We ran PBE+D3(BJ) on AsSe2Te2V (P2/m) and found that its mean distance between the arsenic site and the 6 closest atoms is 2.687 Å.

When As4S3Te3 (C2/m) is calculated with PBE+D3(BJ), the mean distance between the arsenic site and the 6 closest atoms is 2.740 Å.